First-principles data

| Formula | Space group | Case | experimental value | Method | Result |
|---|---|---|---|---|---|
| Cu₃Au₂ (0001) surface | R3̄m | 7.1 Å thick layer | Cu0.6Au0.4 (alloy): mean surface energy 0.93 J/m² (1123 K) | r2SCAN+rVV10 | surface energy per unit area 1.62 J/m² |
| Ir₃Cr₂B₅ | Imm2 | neutral vacancy on the iridium sublattice (V_Ir) (4-fold site), 50-site supercell | - | r²SCAN | average outward displacement of the defect's nearest neighbors -0.098 Å; maximum host-atom displacement 0.148 Å |